According to PBE, Rb7Au5O2 (space group Immm, orthorhombic) has a density of 5.72 g/cm³, an energy above competing phases of -4 meV/atom and a cohesive energy of 2.52 eV/atom.